Simulation summary

HfMoP$_{4}$Ta$_{2}$ (#156)
functional: PET-MAD-S 1.6 (machine-learned potential)
bulk modulus: 158 GPa

O$_{5}$SSrTa$_{2}$ (#8)
functional: HSE
formation energy: -2.82 eV/atom

LiZrNO (Pmmn)
functional: OFR2
mean electron effective mass: 0.70 m_e

Si$_{2}$V (#63)
functional: HSEsol
remark: without LO-TO splitting
highest zone-center phonon frequency: 487 cm-1